crystal  symmetry  case  method  remark  result
amorphous indium gallium zinc oxide with an atomic ratio of In:Ga:Zn = 1:1:2  -  O atom (bonded to 1 In and 3 Zn at 1.97 to 2.25 Å), quenched structure 3, no defects  r2SCAN  such values missed their lab check; a learned potential made the glass  quadrupole coupling C_Q of ¹⁷O -4.63 MHz; field-gradient asymmetry η 0.72
reaction HiPr-amd* → iPr-amd* + H* on Al/Co-terminated CoAl(110)  -  HiPr-amd: N,N'-diisopropylacetamidine, iPr-amd: N,N'-diisopropylacetamidinate  rev-vdW-DF2  -  N-H distance in the transition state (breaking bond) 1.35 Å; magnitude of the transition state's imaginary frequency (rigid slab) 1020 cm-1; net Bader charge on the adsorbate in the transition state -1.02 e; zero-point correction to the forward barrier -0.16 eV
substitutional Sb at the Ir site 0.3 Å below the Al/Ir-terminated IrAl(110) surface  -  Sb displaced from the lattice site after relaxation  rev-vdW-DF2  this method missed its lab check on pure metals  substitution energy (Sb taken from gaseous SbH3 minus 3/2 H2, Ir returned to solid Ir) -0.72 eV; segregation energy (from the like site 4.4 Å deep, negative if this site is favored) -3.95 eV
bare Ru(0001) surface relative to amorphous TiO2 with 4.1 OH nm⁻²  -  initial uptake of tricarbonyl(trimethylenemethane)ruthenium after the inhibitor butylphosphonic acid (100 Pa; a layer with a one-molecule gap in each cell wherever it stays), gas-phase precursor at a pressure of 10 Pa  transition-state theory on rev-vdW-DF2//r2SCAN+rVV10 (no better than guessing on published processes)  this method missed its lab check on sticking probabilities; first steps on ideal surfaces, not a film's selectivity; one patch of a glass that a learned potential made; this approach missed its lab check on selectivity; uptake on Ru(0001) is rough; uptake on TiO2 is rough  log10 of the uptake rate on Ru(0001) over that on TiO2 (150 °C) -5.6; log10 of the uptake rate on Ru(0001) over that on TiO2 (250 °C) -4.6
Si0.5Ge0.5(100)-(2×1), one Cl per dimer atom, with 4.9 Cl per nm² then replaced by F  -  removal of one surface atom as SiF3(g), surface area of 1.23 nm² per cell  HSE06//r2SCAN+rVV10  not checked against measurements; a rebuilt layer, which a real surface needn't reach; an upper bound; one random arrangement of the alloy  removal energy (at the easiest site found, with any ligands taken from the surface) 2.44 eV
the reaction Si2H6* → SiH3SiH2* + H* on Rh(111) precovered with 1.9 acac per nm²  -  1.57 nm² cell, acac: acetylacetonate  harmonic transition-state theory on r2SCAN+rVV10//rev-vdW-DF2  the same calculation in rev-vdW-DF2 missed its lab check on clean surfaces' barriers; any barrier to entering the layer is left out; the saddle is mainly another motion than the bond's breaking; the slab's lower magnetic state isn't used  log10 of the reaction probability per collision from the gas (300 °C, if the layer doesn't block it) -4.8
HfO2  Pca21  vacancy of Hf next to a vacancy of O, charge -1, spin 1/2, on the O site with 3 Hf at a mean 2.10 Å, about C1 symmetry, nucleus: O with 3 Hf at 2.08 to 2.71 Å and 1 O at 2.22 Å, with the most spin  r2SCAN on HSE06 geometries  this charge is never the stable one; the electron may be partly the host's own; in a test radical the isotropic part was over 25% off the all-electron value  isotropic ¹⁷O hyperfine coupling a -81.4 MHz; axial ¹⁷O hyperfine coupling b (A∥ = a + 2b) -102 MHz
pristine W(110)  -  reaction [C7H5O]* + HfCp(NMe2)3 → NMe2* + [C7H5O]Hf(C5H5)(NMe2)2* (HfCp(NMe2)3 = (cyclopentadienyl)tris(dimethylamido)hafnium) at a full inhibitor layer of benzaldehyde (bound by benzaldehyde → C7H5O* + ½ H2; 2.0 per nm²), 1.48 nm² slab cell, gas phase at 10 Pa  transition-state theory on r2SCAN+rVV10  not checked against measurements; with estimated vibrations  log10 of the net rate per site in s⁻¹, ignoring competing reactions (150 °C) -14.9; log10 of the net rate per site in s⁻¹, ignoring competing reactions (250 °C) -13.4; log10 of the net rate per site in s⁻¹, ignoring competing reactions (350 °C) -12.4